DFT results

gold cyanide (AuCN) in P6mm / sX-LDA / volume per atom: 17 Å^3/atom
Ti4C2AsSe in P-6m2 / r2SCAN+SOC / formation energy: -1.2 eV/atom
YAgTiS4 in Imma / GW (G0W0 from r2SCAN) / calculated direct band gap: 0.905 eV
CsLuSTe in R3m / PET-OMat-S (machine-learned potential) (remark: without LO-TO splitting) / highest optical phonon frequency at Γ: 214 cm⁻¹
Ba2LuSbO6 in Fm-3m / SCAN (remark: doubtful: it includes the strain energy of another functional's geometry) / formation energy: -3.0 eV/atom
TaNb2C2 in R-3m / r2SCAN / e-ph resistivity at 300 K (I ∥ ab): 19.86 μΩ-cm / phonon-limited resistivity along the c axis at 300 K: 11.93 μΩ-cm / e-ph coupling constant: 0.409 / electron mean free path (EMFP) at 300 K: 8.213 nm
ScCu4Cd in F-43m, +1.2% biaxial strain in the (110) plane / LDA / near-Fermi-level density of states (DOS, window half-width ≈ 0.2 eV): 0.486 states/eV per atom / strain energy: 3.312 meV atom⁻¹ / half-trace of the in-plane stress tensor (compression negative): 3.236 GPa
CaCu5 in F-43m, on the lattice of LaCu5 / HSE06 / calculated band-gap energy: 0.0 eV
PbGe8Si3 in P3m1 / vdW-DF2 / volume per atom: 27 Å^3/atom
Au2InAl3 in P-4m2 / MACE-MPA-0 (machine-learned potential) / volume per atom: 20 Å^3/atom
Hf2GaSb3 in P-4m2, at 4.5 GPa / r2SCAN / min. optical phonon freq. at Γ (imag. as negative): 81.92 cm⁻¹
SrB2C2 in P4/mbm / LDA / calculated band-gap energy: 0.0 eV
BeCd4S2Se3 in R3m / PBEsol (remark: doubtful) / mean electronic dielectric constant ε∞: 7.135 / directionally averaged long-wavelength refractive index: 2.671
Au2RuBr6 in R-3, on the lattice of Ag2RuBr6 / HSE06 / magnetic moment: 0.2 μB per atom
MgAlPSe in R3m / HSE06 (remark: without LO-TO splitting) / highest optical phonon frequency at Γ: 413 cm⁻¹
Pb3SrTa2O9 in P6_3/m / LDA (remark: doubtful: it includes the strain energy of another functional's geometry) / formation energy: -2.5 eV/atom
ZnHgTeSe in Cm / r2SCAN (remark: doubtful: the gap is so narrow that the bands may be inverted) / reciprocal of the direction-averaged inverse hole effective mass: 0.071 m₀
NbTiC2 in Pmmn / SG4 / formation energy: -0.8 eV/atom
LaCuN in P4/nmm / HISS / min. optical phonon freq. at Γ (imag. as negative): 25.31 cm⁻¹
NbRuIrCo in Pmmm / vdW-DF-C09 / formation energy: -0.3 eV/atom
AuAlSeTe in I2_12_12_1 / PET-MAD-S 1.6 (machine-learned potential) / volume per atom: 27 Å^3/atom
Ge6SSeTe4 in P3m1, -1% biaxial strain in the (0001) plane / r2SCAN+rVV10 / volume per atom: 25 Å^3/atom
Cu2HfSTe2 in C2/m / PET-OMat-S (machine-learned potential) / formation energy: -0.6 eV/atom
MgBiSbF12 in P1, -1.5% biaxial strain in the (001) plane / HSE12 / calculated band-gap energy: 5.6 eV